{"formula": "the reaction NH2NH* → NH2N* + H* on Ni(111)", "xc": "harmonic transition-state theory on r2SCAN+rVV10//rev-vdW-DF2", "remark": "the same calculation in rev-vdW-DF2 missed its lab check on barriers", "log10 of the rate constant of the forward reaction in s⁻¹ at 200 °C": 1.9, "log10 of the rate constant of the forward reaction in s⁻¹ at 300 °C": 4.1, "log10 of the rate constant of the forward reaction in s⁻¹ at 400 °C": 5.6, "log10 of the site-normalized backward rate constant in s⁻¹ at unit coverages, 300 °C": 2.2}
{"formula": "amorphous multicomponent oxide with In, Ga and Zn cations in a mole ratio of 1:4:1", "case": "Ga atom (bonded to 4 O; 2.80 Å from the defect) at interstitial H (charge -1; as a hydroxyl; nearest metals Ga at 2.4 Å, Zn at 2.5 Å, Zn at 2.5 Å, Ga at 2.8 Å and In at 3.0 Å)", "xc": "r2SCAN meta-GGA", "remark": "such values missed their lab check; a learned potential made the glass; it may ionize in a larger cell; metals trap two of the electrons, and in HSE06 such forms are almost never as stable as charge +1", "C_Q (e²qQ/h) of ⁷¹Ga [MHz]": 19.2, "EFG asymmetry parameter η": 0.47}
{"formula": "an isolated pair of neutral Ge and Lu atoms", "case": "lowest electronic state found, relative to the separate atoms", "xc": "scalar-relativistic MP2", "remark": "not checked against measurements", "interatomic potential at 1 Å [eV]": 172.6, "interatomic potential at 1.1 Å [eV]": 109.3, "interatomic potential at 1.2 Å [eV]": 69.40, "interatomic potential at 1.3 Å [eV]": 44.21, "interatomic potential at 1.4 Å [eV]": 28.18, "interatomic potential at 1.5 Å [eV]": 17.88}
{"formula": "GaAs", "sg": "F4̄3m", "case": "Zr on Ga's site at the antiphase boundary on (110), after lateral translation from the ideal structure, q = +1, ΔE = E(defect at fault) − E(defect in bulk)", "xc": "PBEsol on rescaled r2SCAN geometries (VASP)", "remark": "not checked against measurements", "site energy ΔE with a coordination shell of 1 Ga and 3 As, 0.9 Å from the central plane of the planar defect [eV]": 0.317, "site energy at 3.0 Å from the fault center with 4 As neighbors [eV]": -0.067}